Computed values

- adsorbate-free (111) surface of CoSi2 with Si/Co/Si as its top three atomic layers, surface Co atom (bonded to 7 Si, and to 2 C of the adsorbate; 0.6 Å below the adsorbate-free surface's top heavy atom) beside intact adsorbed C2H2, areal coverage of 0.91 per square nanometer: PBEsol ΔSCF on r2SCAN+rVV10 geometries (remark: its lab check passed, but had no case like this) core-level Co 2p3/2 binding-energy shift (relative to the substrate's own line) -0.03 eV
- uncovered (0001) face of cobalt, surface Co atom (bonded to 9 Co, and to 2 C of the adsorbate; 0.1 Å above the adsorbate-free surface's top heavy atom; one of 2 alike) beside intact adsorbed pyrrole, areal coverage of 1.19 per square nanometer: PBEsol ΔSCF on r2SCAN+rVV10 geometries (remark: its lab check passed, but had no case like this; about the mean of a spin-split line) core-level Co 2p3/2 binding-energy shift (relative to the substrate's own line) -0.06 eV
- Ir(111), with a quarter layer of O in fcc hollows (2×2), Co atom (in C10H10Co2O4; bonded to 3 C and Co, and to 4 Ir of the surface) of reacted dicobalt hexacarbonyl tert-butylacetylene (split into C10H10Co2O4 (on Ir), CO (on Ir and O) and CO2 (with O from the slab, with no bond to the surface)), coverage 0.98 per nm²: r2SCAN ΔSCF on r2SCAN+rVV10 geometries (remark: not checked against measurements; other products may be lower; less sure for a transition metal in a compound) core-level Co 2p3/2 binding-energy shift (relative to Co bonded to 5 C and Co in gaseous CCTBA, after adding the adsorbate-free surface's work function) -2.22 eV, initial-state part of the Co 2p3/2 shift (relative to Co bonded to 5 C and Co in gaseous CCTBA, after adding the adsorbate-free surface's work function) 0.03 eV, final-state (screening) part of the Co 2p3/2 shift (relative to Co bonded to 5 C and Co in gaseous CCTBA, after adding the adsorbate-free surface's work function) -2.25 eV